Ga5AsSb4 (Imm2, no. 44) | GGA-PBE (remark: without LO-TO splitting) | highest zone-center phonon frequency: 234 cm⁻¹
Pt3PdGe2Si2 (Pm, no. 6) | PET-OMat-S (machine-learned potential) | volume: 16.0 Å³ per atom
Ti5TaC4Si2 (P3m1, no. 156) | GGA-PBEsol | formation energy: -0.87 eV per atom
PbCdTe2 (R3m) | PBEsol+D3 | mean electron effective mass: 0.28 electron masses
MoWS3Se (Cm, no. 8) | GGA-PBE (remark: doubtful) | mean electron effective mass: 0.68 electron masses
B1 lead(II) selenide(110) surface, thickness t = 8.6 Å | GGA-PBEsol | electron affinity: 3.66 eV [lab value: PbSe (Fm-3m): electron affinity 4.2 eV]
copper (Cu) (Fm-3m, no. 225), (111)-oriented surface, thickness t = 8.3 Å | GGA-PBE | density of states within about 0.2 eV of the Fermi level: 0.332 states/eV per atom
titanium monoarsenide (TiAs) (P63/mmc, no. 194), (11-20)-oriented surface, thickness t = 5.4 Å | r2SCAN meta-GGA | work function: 4.32 eV
W3MoSi8 (P2/m), Al substituting for Si (site 4 of 4), 1 in 16 | GGA-PBEsol (remark: doubtful: it includes the strain energy of another functional's geometry) | substitution energy: 0.34 eV
rock-salt LaSb (Fm-3m), (001) surface, 16.4 Å film | r²SCAN+D4 | surface energy: 0.62 J/m²
Al2InYSc2N6 (P1, no. 1), point defect C(N) (site 2 of 6), 16.7% C substitution | DFT-LDA (remark: doubtful: the moment doesn't fit the electron count, so bands are partly filled on this k-mesh) | net spin moment of the cell: 0.600 μB | largest spin moment on one atom: 0.318 μB
Cd2SnTe3(100) surface (I4/mmm, no. 139), thickness t = 8.8 Å | GGA-PBE | ionization potential: 4.78 eV
Pt5PdFe2 (Fmmm, no. 69) | EAM (force field) | volume: 13.9 Å³ per atom
Al4N3F3 (C2), (100) surface, 4.1 Å film | GGA-PBE | surface energy: 1.77 J/m²
kesterite-type copper zinc tin sulfide, point defect Sb(Sn), substituted fraction x = 1/4 | GGA-PBE | substitution energy: 1.14 eV
Ge3Si3N8 (R3, no. 146), neutral point defect Vac(Ge), 28 atoms per supercell | GGA-PBEsol | net spin moment of the cell: 4 μB
Al2GaLuO6 (R3, no. 146) | GGA-PBEsol | volume: 10.1 Å³ per atom
Al4TaTi (Amm2, no. 38), neutral point defect Vac(Al) (site 2 of 4), 36-atom cell, μ_i = μ_i(pure element) | GGA-PBE | formation energy: 1.58 eV
stishovite (silicon dioxide) (P42/mnm, no. 136), neutral point defect C(i), 24-atom simulation cell, O-rich chemical potentials | DFT-LDA (remark: doubtful: it includes the strain energy of another functional's geometry) | formation energy: 9.07 eV
ZnHgO2 (R3m, no. 160), point defect N(O) (4-fold site), 7.14% N substitution | GGA-PBE (remark: doubtful: the moment doesn't fit the electron count, so bands are partly filled on this k-mesh) | net spin moment of the cell: 0.868 μB | largest spin moment on one atom: 0.140 μB
rock-salt silver(I) chloride | DFT-LDA | calculated widest gap near the Fermi level: 0.524 eV | calculated gap between filled and empty levels: 0.524 eV [lab value: band gap 3.2 eV (298 K)]
Al2Y3(100) surface (P42/mnm, no. 136), thickness t = 12.4 Å | r2SCAN meta-GGA (remark: doubtful: it includes the strain energy of another functional's geometry) | surface energy: 1.29 J/m²
In3AlO6 (R3) | GGA-PBEsol (remark: doubtful) | hole mass (harmonic mean over directions): 2.634 m_e
CoTiZrSi2 (I-4m2, no. 119) | r2SCAN meta-GGA | density of states within about 0.4 eV of the Fermi level: 0.590 states/eV per atom | spin polarisation near the Fermi level: 36.84 % | largest spin moment on one atom: 1.196 μB